Simulation summary

Formula; Method; Bulk modulus K [GPa]
zinc blende Si₀.₅Ge₀.₅; PET-OMat-S (machine-learned potential); 72